Calculated properties

At the DFT (r2SCAN) level, Mg2CdSeS2 in Cmc21 shows a density of 3.42 g/cc, a signed distance to the hull of all other phases (positive above) of 41 meV/atom and an E_coh of 3.49 eV per atom.
At the DFT (r2SCAN) level, Ti2Hf in P6/mmm shows a largest local moment of 0.71 μ_B, a spontaneous magnetization of 0.00 T, a Fermi-level spin polarization magnitude of 0.00 % and an energy of the lowest non-ferromagnetic order relative to the ferromagnetic state of -15 meV per magnetic atom.
At the DFT-PBEsol level, AlGaAg2S4 in I-4 (temperature: 300) shows a PBEsol phonon thermal conductivity in the c direction at 300 K from the Boltzmann transport equation of 0.88 W/mK.
At the DFT (r2SCAN) level, IrMoHf2 (331) in Fm-3m shows a surface energy σ of 2.62 J/m^2.
At the r2SCANh level, hexagonal GaYO3 in P6_3cm shows an ε_inf of 3.74, a frequency of the lowest-lying optic mode at the zone centre of 104 cm⁻¹ and a highest Γ-point phonon frequency including LO–TO splitting of 742 cm⁻¹.
At the Boltzmann equation in r2SCAN level, GaCu2Te3 in Cc (remark: without scattering by electrons; metallic, and in good metals electrons carry most of the heat; the lattice part leaves out scattering by electrons, so may be too high) shows a ratio of maximum to minimum directional lattice thermal conductivity at 300 K from the Boltzmann transport equation with the r2SCAN functional of 1.08, a lowest directional κL at 300 K (r2SCAN) of 13.46 W/mK and an orientation-averaged phonon thermal conductivity at 300 K from r²SCAN Boltzmann transport calculations of 13.82 W/mK.
At the isotropic Eliashberg theory in r2SCAN level, η-phase (Ni2Nb3Si) shows a Tc (iso. Eliashberg, r2SCAN, incl. any SOC correction) of 3.7 K.
According to DFT (r2SCAN), TiHf3N2 in C2/m has a K0 of 185 GPa.
According to HSE06 with spin-orbit coupling, RuTiSi in Pnma has a k-space distance between the Weyl points nearest EF (HSE06) of 0.00 Å⁻¹ and a log10 conduction-band electron density (cm⁻³, HSE06, T = 300 K) of 20.1.
According to isotropic Eliashberg theory in r2SCAN, In3Ti in I4/mmm has a Tc (iso. Eliashberg, r2SCAN, incl. any SOC correction) of 0.0 K.
At the DFT (r2SCAN) level, MoAlSi in P3212 shows an intrinsic resistivity at 300 K of 47.0 μΩ-cm.
At the r2SCAN+rVV10 level, Ba3Pb2B3O9Cl (010) in C222_1 (remark: perhaps lowered by a distortion) shows a surface energy σ of 0.78 J/m^2.
According to DFT (r2SCAN), InCu2Ca in Fm-3m has a K0 of 70 GPa.
At the DFT (r2SCAN) level, InSc2 in P6_3/mmc (remark: the magnetic order is undecided) shows a largest local moment of 0.42 μ_B, a spontaneous magnetization of 0.16 T, a Fermi-level spin polarization magnitude of 81 % and an energy of the lowest non-ferromagnetic order relative to the ferromagnetic state of 1 meV per magnetic atom.
According to DFT (r2SCAN), ScAu4In in F-43m has a K0 of 125 GPa.
At the DFT (r2SCAN) level, MoBa3N3 in P6_3/m (remark: without scattering by electrons; metallic, and in good metals electrons carry most of the heat; the lattice part leaves out scattering by electrons, so may be too high) shows a r2SCAN phonon thermal conductivity in the a direction at 300 K from Boltzmann transport theory of 1.76 W/mK, a component of the lattice thermal conductivity tensor along b at 300 K (DFT-r2SCAN, BTE) of 1.76 W/mK, a r2SCAN BTE lattice thermal conductivity along c at 300 K of 3.55 W/mK, an average LTC at 300 K excluding isotope scattering, from r2SCAN Boltzmann transport calculations of 2.37 W/mK and a maximum directional lattice thermal conductivity at 300 K from the Boltzmann transport equation with r2SCAN of 3.55 W/mK.
According to anisotropic Eliashberg theory in r2SCAN, Pd3B in Pnma has an anisotropic Eliashberg Tc (r2SCAN, with any spin-orbit correction) of 0.0 K.
According to DFT (r2SCAN), ZrGe2O6 in P4_2/mnm (temperature: 300) has a maximum directional lattice thermal conductivity at 300 K from the Boltzmann transport equation with r2SCAN of 10.86 W/mK, an average LTC at 300 K excluding isotope scattering, from r2SCAN Boltzmann transport calculations of 9.87 W/mK, a 4-phonon to total scattering rate ratio for heat-carrying modes (phonon BTE, r2SCAN, 300 K) of 3.7 %, a Λ at κ_cum/κL = 0.5 (r2SCAN phonon BTE, 300 K) of 14.8 nm, a r2SCAN phonon thermal conductivity in the a direction at 300 K from Boltzmann transport theory of 9.06 W/mK and a component of the lattice thermal conductivity tensor along b at 300 K (DFT-r2SCAN, BTE) of 9.06 W/mK.
At the DFT (r2SCAN) level, RuUSi (010) in Pnma shows a WF of 3.42 eV.
According to Boltzmann equation in r2SCAN, Be2MgS3 in Cc has a wave-like tunneling fraction of the lattice thermal conductivity at 300 K from the Boltzmann transport equation with r2SCAN of 1.28 %, a ratio of maximum to minimum directional lattice thermal conductivity at 300 K from the Boltzmann transport equation with the r2SCAN functional of 1.03, a smallest principal value of the lattice thermal conductivity tensor at 300 K from the Boltzmann transport equation with r²SCAN of 21.75 W/mK, an average phonon linewidth-to-frequency ratio at 300 K from the Boltzmann transport equation with r2SCAN of 0.65 % and an average lattice thermal conductivity at 300 K (r2SCAN) of 22.1 W/mK.
At the DFT (r2SCAN) level, ZrAsSe in P4/nmm shows a ΔEf of -1.19 eV per atom.
At the DFT (r2SCAN) level, Zr2Hf2N3 (001) in C2/m shows a surface energy σ of 2.04 J/m^2.
At the DFT (r2SCAN) level, wolframite-type NbScO4 shows a r2SCAN phonon thermal conductivity in the a direction at 300 K from Boltzmann transport theory of 8.79 W/mK, a component of the lattice thermal conductivity tensor along b at 300 K (DFT-r2SCAN, BTE) of 5.69 W/mK, a r2SCAN BTE lattice thermal conductivity along c at 300 K of 10.44 W/mK, a Λ at κ_cum/κL = 0.5 (r2SCAN phonon BTE, 300 K) of 22.7 nm, an average LTC at 300 K excluding isotope scattering, from r2SCAN Boltzmann transport calculations of 8.31 W/mK and a 4-phonon to total scattering rate ratio for heat-carrying modes (phonon BTE, r2SCAN, 300 K) of 4.0 %.
According to DFT (r2SCAN), Co3ScC (111) in Pm-3m has a WF of 4.24 eV.